Computed values

At the HSE06 level, MnGa2SbO8 (space group Cmmm) shows a largest spin moment on one atom of 2.664 μB. At the PBEsol level, Li₂BaCrO₄ (space group I4̄2m) (spins parallel) shows a largest spin moment on one atom of 1.436 μB.